{"compound": "Aurivillius-phase strontium bismuth tantalum oxide", "space_group": "No. 36", "system": "Li interstitial", "method": "r2SCAN meta-GGA", "distance from the Li atom to its nearest neighbour, O (charge +1) [Å]": 1.75}
{"compound": "cubic perovskite strontium titanium trioxide", "system": "Li substituting for Ti", "method": "HSE06 hybrid DFT", "remark": "this charge state isn't settled", "distance from the Li atom to its nearest neighbour, O (charge +1) [Å]": 1.81, "displacement of the Li atom from the lattice site (charge +1) [Å]": 0.35, "distance from the Li atom to its nearest neighbour, O (charge 0) [Å]": 1.84, "displacement of the Li atom from the lattice site (charge 0) [Å]": 0.35, "distance from the Li atom to its nearest neighbour, O (charge -3) [Å]": 2.06, "displacement of the Li atom from the lattice site (charge -3) [Å]": 0.01}